DFT results

We ran r²SCAN+SOC on the (100) surface plane of tetragonal ScHfSn (space group #129) (thickness t = 12.5 Å) (remark: doubtful: it includes the strain energy of another functional's geometry) and found that its surface energy γ is 1.66 J/m^2.
We ran HSE12s on the (10-10) surface plane of trigonal Ti5V7 (space group #164) (thickness t = 4.3 Å) (remark: doubtful: it includes the strain energy of another functional's geometry) and found that its surface energy γ is 2.15 J/m^2.
We ran MEAM (force field) on the (111) surface of Cr (space group Pm-3n) (5.5 Å film) and found that its surface energy γ is 2.15 J/m^2. As measured, Cr (bcc, Im-3m) has a mean surface energy of 2.32 J/m² (value for 0 K).
We ran r²SCAN+D3(BJ) on the (100) surface of NbVB (space group I4/mmm) (8.2 Å film) and found that its surface energy γ is 3.91 J/m^2.